## Gd2O5Ta (#14)
DFT (r2SCAN) results
mass density: 9.55 g/cm3
signed distance to the hull of all other phases (positive above): 139 meV/atom
E_coh: 7.16 eV per atom